Simulation summary

Compound & Symmetry & Case & Theory & Remark & Result \\
\hline
Ga1 Sb1 & F-43m, cubic & [211] tensile deformation with full transverse and shear relaxation & DFT-r2SCAN & - & length of the most stretched Ga–Sb bond at 0% tensile strain 2.657 Å; length of the most stretched Ga–Sb bond at 1% tensile strain 2.669 Å; length of the most stretched Ga–Sb bond at 2.5% tensile strain 2.688 Å; length of the most stretched Ga–Sb bond at 5% tensile strain 2.724 Å; length of the most stretched Ga–Sb bond at 7.5% tensile strain 2.764 Å; length of the most stretched Ga–Sb bond at 10% tensile strain 2.808 Å \\
aqueous cleavage of the Si-O bond of Si(OSiH3)2(O⁻)-OSiH3 (a cluster model of SiO2 in an alkali) by water (helped by H3PO4) & - & with 3 extra explicit water molecules and 1 M etchant, via an associative route & LC-ωPBE-D3(BJ)/SMD//B3LYP-D4 & this method missed its lab check & largest free energy barrier at 25 °C measured from the reactants or any preceding minimum 54.5 kJ/mol; lg(k/s⁻¹) per bond from Eyring theory at 25 °C and c(etchant) = 1 mol/L 3.3 \\
c-CH(CH$_{2}$CH$_{3}$)CH$_{2}$CH$_{2}$CH$_{2}$CH$_{2}$/Rh(100) & - & - & rev-vdW-DF2 & this method missed its lab check & binding energy to the surface (negative if bound) -0.89 eV; formation energy relative to CH$_{4}$(g) and H$_{2}$(g) 3.75 eV \\
gallium zinc oxide (amorphous, 1 Ga per 2 Zn) & - & O atom (neighbours Ga at 1.89 Å (which has 4 O), Ga at 1.90 Å (4 O), Zn at 1.97 Å (4 O)), quenched structure 5, no defects, broadening of 1 eV, energy axis shifted so the ZnO peak matches experiment & r2SCAN with a full core hole & not checked against measurements; a learned potential made the glass & O K-edge XANES peak height (absolute cross section, peak 1 of 3) 1.17 Mb; X-ray absorption cross-section σ at the 2nd of 3 O K-edge peaks 0.59 Mb; O K-edge absorption cross section at the 3rd of 3 peaks 0.50 Mb \\
indium gallium oxide (amorphous, 1 In per 2 Ga) & - & Ga atom (bonded to 5 O; 3.69 Å from the defect) at interstitial H (charge +1; as a hydroxyl; nearest metals Ga at 2.5 Å, Ga at 2.7 Å, Ga at 2.7 Å, In at 2.7 Å and Ga at 3.3 Å) & HSE06 on r2SCAN geometries & such values missed their lab check; a learned potential made the glass & ⁷¹Ga NMR quadrupolar coupling parameter C_Q -23.8 MHz \\
Mo & Im-3m, cubic & brittle cleavage along a (100) sheet of Rh solutes occupying Mo lattice sites, 2.52 Rh atoms/nm² (1 per 4 primitive surface cells), charge-neutral supercell, cleaved between atomic layers 1.58 Å apart & DFT-r2SCAN & this method missed its lab check; r2SCAN probably overstates the clean faces' magnetism & change in relaxed ideal work of fracture per Rh atom (energy at the new surface minus that in the bulk, negative if embrittling) -1.90 eV; change in relaxed work of separation ΔW$_{sep}$/W$_{sep}$,0 relative to the pure crystal -11.2 % \\
α-Ga2O3 (R-3c) with Ge on 6.25% of the Ga sites (2.6×10²¹ cm⁻³) & - & periodic array of neutral dopants, at the undoped r2SCAN lattice, no spin-orbit coupling & DFT-r2SCAN & not checked against measurements & band velocity at E$_{F}$ normalised to the undoped value after correction for band folding by the dopant array 0.99; spectral weight retained by the unfolded band at E$_{F}$ 84 %; Ge-projected weight of the band at E$_{F}$ 14 %; band weight on replaced host atom (undoped, at FS) 3.2 % \\
amorphous In-Ga-Zn oxide (In:Ga:Zn = 1:1:2) & - & hydroxyl's H at interstitial H (charge +1) & HSE06 on r2SCAN geometries & such values missed their lab check, which had only other elements; a learned potential made the glass; some sites include a lasting rearrangement of the glass & ²H nuclear quadrupole coupling constant C_Q for H on O coordinated to 1 In and 1 Ga (mean absolute value, 3 sites) 0.216 MHz; size of the quadrupole coupling C_Q of ²H (mean over the 3 sites where its O is bonded to 1 In, 1 Ga and 1 Zn) 0.218 MHz; ²H nuclear quadrupole coupling constant C_Q for H on O coordinated to 1 In and 2 Zn (mean absolute value, 9 sites) 0.227 MHz; mean abs(C_Q) of ²H over 3 sites where the attached O is coordinated by 3 Zn 0.261 MHz \\
Al$_{2}$O$_{3}$-on-In$_{0.5}$Ga$_{0.5}$As heterostructure with (110) substrate orientation & - & added F atom (bonded to 1 As at 1.89 Å and 1 Ga at 1.97 Å with an angle of 145°; 1.0 Å into the In0.5Ga0.5As from the interface) at an As dangling bond (backed by two Ga and one In) with added F (charge 0; 0.9 Å into the In0.5Ga0.5As from the interface) in a stack & DFT-HSE06 & one small model of the interface; the alloy is an ordered stand-in & ground-state IAO charge of F -0.44 e \\
monoclinic ZrO$_{2}$ & P2$_{1}$/c, monoclinic & nearest-neighbor Cl$_{\mathrm{O}}$–F$_{\mathrm{i}}$ pair, ground-state structure at each charge state q & DFT-HSE06 & not checked against measurements & relaxation volume ΔV$_{rel}$ of the 0 charge state 7.5 Å3; formation energy sensitivity to equibiaxial tensile strain in the (001) plane for the defect with charge 0, ∂E$_{form}$/∂ε -146 meV/%; dE_f/dε (uniaxial stress ∥ [100], tensile ε > 0, q = 0) 3 meV/% \\
OH-terminated amorphous InGaZnO$_{4}$ (6.9 OH nm⁻²) & - & band of the torsion of OH bonded to Mo (mixed with the bend of OH bonded to Mo; one mode per cell) at the reacting site after the step O-MoO2Cl* + H2O → O-MoO2(OH)* + HCl (earlier: MoO2Cl2 binds at O-H and loses Cl as HCl), 1.2 nm² surface cell & r2SCAN+rVV10 & such values missed their lab check in r2SCAN+rVV10; one small patch, and a learned potential made the glass; the product may have lower forms & band position (harmonic approximation) 1278 cm^-1; harmonic frequency with H replaced by D 934 cm^-1 \\
gallium zinc oxide (amorphous, 1 Ga per 5 Zn) & - & Ga atom (with a share of the trapped electrons; neighbours O at 1.83, 1.94 and 1.94 Å; nearest metal Ga at 2.41 Å; 3.44 Å from the defect) at interstitial H (charge -1; as a hydroxyl; nearest metals Ga at 2.3 Å, Zn at 2.6 Å, Zn at 2.7 Å, Ga at 2.7 Å and Ga at 3.4 Å) & HSE06 on r2SCAN geometries & such values missed their lab check; a learned potential made the glass; metals trap two of the electrons, and in HSE06 such forms are almost never as stable as charge +1 & ⁷¹Ga NMR quadrupolar coupling parameter C_Q 29.2 MHz; asymmetry η$_{Q}$ of the quadrupole coupling tensor 0.53 \\
amorphous In2O3 & - & O atom (bonded to 4 In; 3.01 Å from the defect) at an O vacancy with one H 3.3 Å away (charge -1; as H on metal; the missing O was bonded to 3 In; the metals nearest to the vacant site are In at 1.4 Å, In at 1.9 Å, In at 2.3 Å, In at 3.1 Å and In at 3.8 Å) & LAK on r2SCAN geometries & such values missed their lab check; a learned potential made the glass; metals trap two of the electrons, and in HSE06 such forms are almost never as stable as charge +1 & ¹⁷O quadrupole coupling constant (C_Q) -1.02 MHz \\
gas-phase reaction Si(OCH$_{3}$)$_{4}$ + HCl → SiCl(OCH$_{3}$)$_{3}$ + CH$_{3}$OH & - & - & r2SCAN-D4//ωB97X-D3(BJ) & - & ΔH$_{rxn}$ at 298 K 10.0 kJ/mol \\
O at an interstitial site near the interface between the MoS$_{2}$ monolayer and its amorphous Al$_{2}$O$_{3}$ overlayer & - & 5.5 Å into the amorphous Al2O3 from interface 1, bonded to 2 Al + 1 O at charge +1, bonded to 3 Al at charge -2, Fermi level at the VBM of monolayer MoS2, against O2 molecules & HISS & one site in one model; not converged with the cell's size; its depth differs with its charge; not checked against measurements & defect formation energy in charge state -2 2.76 eV \\
the gas-phase abstraction RhH(CO)4 + Cl → Rh(CO)4 + HCl & - & - & r2SCAN-D4//ωB97X-D3(BJ) & the same calculation in ωB97M-V missed its lab check on activation energies & Δ‡H at 298 K (doublet PES, referenced to separated reactants) -77.4 kJ/mol \\